First-principles data

DFT-r2SCAN gives an In atom (bonded to 6 O; 2.85 Å from the defect) at an O vacancy holding two H (charge +2; as one H on metal and a hydroxyl; the missing O was bonded to 1 In and 2 Ga; nearest metals Ga at 1.9 Å, In at 2.1 Å, Ga at 2.5 Å, In at 3.1 Å and Ga at 3.5 Å) in amorphous In-Ga-Zn-O (In:Ga:Zn = 2:3:1) (remark: such values missed their lab check, which had only other elements; a learned potential made the glass) a C_Q(¹¹⁵In) of -254 MHz and an EFG tensor asymmetry of 0.43. optB88-vdW//rev-vdW-DF2 predicts that the reaction iPr-dad* + O* → CH3CH(CH3)NCHCHNC(CH3)CH3* + OH* on Ni(111) (iPr-dad: 1,4-diisopropyl-1,4-diazabutadiene) (remark: not checked against measurements) has a reaction energy at infinite separation of the adsorbed species of 0.05 eV. HSE06 on r²SCAN geometries predicts that an O atom (bonded to 3 Ga; 2.70 Å from the defect) at interstitial H (charge -1; as H on metal; nearest metals Zn at 1.7 Å, Ga at 1.7 Å, Zn at 2.5 Å, Ga at 2.9 Å and Ga at 3.1 Å) in non-crystalline Ga-Zn oxide of metal composition Ga:Zn = 5:1 (remark: such values missed their lab check; a learned potential made the glass; usually not the lowest form at this charge) has a C_Q (e²qQ/h) of ¹⁷O of 4.14 MHz. ωB97M-V//ωB97X-D3(BJ) predicts that the electron-impact fragmentation of Co(CF₃)(CO)₃ gas into the positive ion Co(CO)₃⁺ and the negative ion CF₃⁻ (remark: not checked against measurements; far from the other functionals; a ground state's spin is unsure) has a 0 K thermochemical threshold energy of 7.10 eV.